{"compound": "PbSSnTe (112̄0) surface", "space_group": "R3m, #160", "system": "8.8 Å film", "method": "GGA-PBE", "ionization potential [eV]": 4.55}
{"compound": "Ti3Mo3Al2C4", "space_group": "P3m1", "method": "DFT-LDA", "N(E) within ~0.4 eV of EF [states/eV per atom]": 0.427}